bare NiSi (010) substrate (Pnma axes, b < a, c), Al atom (in C4H10Al; bonded to 2 C, and to 2 Ni of the surface) of reacted AlEt3 (split into C4H10Al (on Ni) and C2H5 (on Si)), coverage 0.89 per nm² by r²SCAN+rVV10 (remark: the thin slab distorts; the surface is metastable, as it has a lower form; other products may be lower) -> distance from Al to its nearest bonded C neighbour 1.97 Å, Al-C bond length (max) 2.13 Å, length of the shortest bond from aluminum to surface nickel 2.32 Å, longest Al–Ni(surf) bond length 2.46 Å, Δz above the uppermost heavy atom of the adsorbate-free surface 1.8 Å
clean C54-TiSi2(001), Al atom (in C2H6AlCl; bonded to 2 C and Cl, and to 2 Si and 2 Ti of the surface) of reacted AlMe2Cl (inserted into a surface bond), coverage 0.64 per nm² by r²SCAN+rVV10 (remark: the thin slab distorts; the surface is metastable, as it has a lower form; other products may be lower) -> distance from Al to its nearest bonded C neighbour 2.04 Å, Al-C bond length (max) 2.07 Å, d_Al-Cl 2.43 Å, length of the shortest bond from aluminum to surface silicon 2.61 Å, longest Al–Si(surf) bond length 2.65 Å, length of the shortest bond from aluminum to surface titanium 2.89 Å
β-Si3N4(0001) with 6.0 NH2 and 6.0 NH per nm², Al atom (bonded to 3 C, and to N of the surface) of intact adsorbed AlEt3, coverage 0.67 per nm² by r²SCAN+rVV10 -> distance from Al to its nearest bonded C neighbour 1.99 Å, Al-C bond length (max) 2.00 Å, bond length between adsorbate Al and surface N 2.03 Å, Δz above the uppermost heavy atom of the adsorbate-free surface 2.0 Å
hydroxylated (0001) surface of α-Al2O3 with a bridging OH density of 15.3 nm⁻², Al atom (in C2H6Al; bonded to 2 C, and to 2 O of the surface) of the adsorbed product of the step O-H* + AlMe3 → O-AlMe2* + CH4, coverage 0.73 per nm² by r²SCAN+rVV10 (remark: the product may have lower forms) -> distance from Al to its nearest bonded C neighbour 1.98 Å, Al-C bond length (max) 2.01 Å, length of the shortest bond from aluminum to surface oxygen 1.79 Å, longest Al–O(surf) bond length 1.94 Å, Δz above the uppermost heavy atom of the adsorbate-free surface 1.4 Å